MACE-MPA-0+D3(BJ) (machine-learned potential) predicts that the neutral point defect V_{Se} (site 1 of 2) in ordered MoS0.5SeTe0.5 [P3m1] (under +1.6% of biaxial strain in the (0001) plane, 24-atom cell, from the pure elements) has a defect formation enthalpy ΔHf of 3.10 eV.
HSE03 predicts that the SnMgN2(11-20) surface [P3m1] (5.2 Å film) has an EA of 4.78 eV.
PBE0@PBE predicts that the Al2GeSiO7(010) surface [Cm] (7.8 Å film) has a computed Eg^dir of 5.627 eV.
PBEsol gives the CrNaSe2(11-20) surface [R-3m] (7.4 Å film) an electron work function of 4.10 eV.
PET-OMAD-S (machine-learned potential) predicts that Ti2ZrN3 [Immm] has a volume per atom of 10.2 Å³/atom.
PET-OMat-S (machine-learned potential) gives the ordered Si0.5Ge0.5(11-20) surface [R-3m] (7.9 Å film, hydrogen-capped) a surface energy referenced to the bulk and molecular H2 of 0.161 J m⁻².
PBE+D3(BJ) predicts that a two-dimensional (2D) nanosheet of 1T-TiSe2 [P-3m1] (4 layers) has an energy of cleavage of 0.61 J m⁻².
LDA gives the (11-20) surface of CdHgTe2 [P3m1] (6.9 Å film) an EA of 4.15 eV.
PBEsol gives ordered Hf2.5Zr0.5N4 [I-4] a computed band-gap energy of 1.65 eV.
PBE predicts that the point defect In_{Cd} (site 4 of 4) in ZnCd4MgTe6 [Cm] (1 in 12) has a lattice constant a of 15.36 angstrom, a lattice constant b of 4.619 angstrom, a unit-cell edge length c of 13.12 angstrom, a mean dopant-site bond length (CN = 4) of 2.961 angstrom and a relative change in mean atomic volume of 1.101 %.
PBEsol gives the neutral point defect V_{I} in ordered Rb0.5K0.5Br0.5I0.5 [P4/mmm] (32-atom cell, from the pure elements) (remark: doubtful: it includes the strain energy of another functional's geometry) a defect formation enthalpy ΔHf of 3.65 eV.
PBE gives the (100) surface of MgIn3 [I4/mmm] (4.6 Å film) a computed band-gap energy of 0.00 eV.
r2SCAN gives the neutral point defect V_{Cu} in L12-ordered CuAu3 (32-atom cell, Au-rich) a defect formation enthalpy ΔHf of 0.23 eV.
LDA predicts that Ga substituting for Sc in YSc2InN4 [I4/mmm] (1 in 8) has a computed max. energy gap near EF of 0.731 eV and a computed HOMO-LUMO energy gap ΔEHL of 0.731 eV.
rev-vdW-DF2 gives VMoSeTe3 [P3m1] (remark: doubtful: the average over energy may be far from the value at the Fermi level itself, and can even change the other way) a DOS near EF (about ±0.4 eV) of 0.467 states/eV per atom.
PBEsol predicts that the point defect P_{S} (site 4 of 4) in ordered ZnS0.5Se0.5 [P3m1] (25% P) has a lattice constant a of 3.865 angstrom, a unit-cell edge length c of 25.74 angstrom, a mean dopant-site bond length (CN = 4) of 2.359 angstrom and a relative change in mean atomic volume of 0.060 %.